crystal & symmetry & case & functional & remark & result \\
\hline
CaCoF5 & Immm & - & SevenNet-0 (machine-learned potential) & - & bulk modulus 48 GPa \\
TaNbWMo & F-43m & +2.25% uniaxial strain along [001] & SevenNet-l3i5 (machine-learned potential) & - & volume 17 Å³ per atom \\
Co3Zn4 & R-3m & cell parameters taken from Ir3Zn4 & SevenNet-l3i5 (machine-learned potential) & doubtful: a control may not isolate what it is meant to, or may not be quite as described & elastic constant C11 110.4 GPa; elastic constant C12 63.25 GPa; elastic constant C13 20.02 GPa; elastic constant C33 94.30 GPa; elastic constant C44 13.03 GPa \\
CaCrNiAs2 & I-4m2 & 120° spiral spin structure & PBEsol & - & density of states within about 0.4 eV of the Fermi level 0.718 states/eV per atom; largest spin moment on one atom 1.077 μB \\
Ba2SnI6 & R-3m & - & r2SCAN+rVV10 & - & energy of formation -1.7 eV per atom \\
MoPdTe4 & P21/c & - & PBEsol & - & elastic Debye temperature 282.6 K \\
ordered Hg0.2Mg0.8S & I-4 & uniaxial strain ∥ [110]: +3% & CHGNet 0.3.0 (machine-learned potential) & - & energy relative to the unstrained cell 1.172 meV/atom; uniaxial stress, positive in tension 0.587 GPa \\
C5H5NS3 & P-1 & - & r2SCAN+D3(BJ) & - & theoretical smallest direct gap 1.980 eV \\
TaZrSTe3 & P3m1 & - & rev-vdW-DF2 & - & bulk modulus 35 GPa \\
MgTe & Fm-3m & +0.5% uniaxial strain along [001] & PBEsol & - & median energy of the optical transitions 4.192 eV; energy relative to the unstrained cell 0.173 meV/atom; uniaxial stress, positive in tension 0.439 GPa \\
V3Fe & Pm-3n & - & HISS & - & volume 12 Å³ per atom \\
HfTa2NbC3 & R3m & - & r2SCAN & - & energy of formation -0.7 eV per atom \\
NdRu2AsP & I4mm & - & PET-OMat-S (machine-learned potential) & - & lowest optical phonon at the zone centre (negative if imaginary) 92.66 cm⁻¹ \\
ScAlCl6 & - & nanosheet, +0.75% equibiaxial in-plane strain & r2SCAN & - & electron affinity 4.1 eV \\
Cu7Si2 & P-3m1 & at 6 GPa & PBEsol & - & reflectance at 589 nm 46.76 %; refractive index at 589 nm 2.351; extinction coefficient at 589 nm 2.537; refractive index at 193 nm 1.545; extinction coefficient at 193 nm 2.035 \\
FeCo8 & I4/mmm & uniaxial strain ∥ [110]: +2% & HSE06 & - & density of states within about 0.2 eV of the Fermi level 0.270 states/eV per atom; spin polarisation near the Fermi level -28.54 %; largest spin moment on one atom 3.278 μB \\